{"formula": "wurtzite GaN", "sg": "P63mc", "case": "Fe on Ga's site next to interstitial N, charge 0, spin 2, about Cs symmetry, nucleus: Ga with 4 N at 1.94 to 1.96 Å, 3.16 Å from the atom with the most spin, mean of 2 alike", "xc": "DD-PBE0 on HSE06 geometries", "CQ(⁶⁹Ga) [MHz]": -4.80, "Voronoi spin population of the atom [electrons]": 0.010}
{"formula": "beta-gallium(III) oxide", "case": "complex formed by indium at the gallium position and sulfur at the oxygen position, charge +1, spin 1/2, on the O site with 3 Ga at a mean 1.91 Å and the Ga site with 6 O at a mean 2.00 Å, about C1 symmetry, nucleus: Ga with 4 O at 1.81 to 1.89 Å, 2.88 Å from the atom with the most spin", "xc": "DD-PBE0 on HSE06 geometries", "remark": "this charge is never the stable one", "CQ(⁶⁹Ga) [MHz]": 19.2, "Voronoi spin population of the atom [electrons]": -0.005}
{"formula": "theta-aluminum oxide", "case": "complex formed by gallium at the aluminum position and interstitial hydrogen, charge 0, spin 1/2, on the Al site with 4 O at a mean 1.77 Å, about C1 symmetry, nucleus: Ga with 4 O at 1.83 to 1.89 Å and 1 H at 1.97 Å, part of the defect, 1.97 Å from the atom with the most spin", "xc": "r2SCAN on HSE06 geometries", "remark": "this charge is never the stable one", "CQ(⁶⁹Ga) [MHz]": 14.3, "Voronoi spin population of the atom [electrons]": 0.028}